| Compound | Symmetry | Functional | Result |
|---|---|---|---|
| Ag4Sr4Ba3 | Immm | r²SCAN | occupation n_5p per Ba atom 6.0; band center ε_5p − EF of occupied Ba states -14.58 eV; occupation n_4d per Ag atom 9.9; band center ε_4d − EF of occupied Ag states -4.89 eV |
| La2PtGa2 | C2/m | r²SCAN | occupation n_4s per Ga atom 1.2; band center ε_4s − EF of occupied Ga states -6.19 eV; occupation n_4p per Ga atom 2.2; band center ε_4p − EF of occupied Ga states -1.87 eV |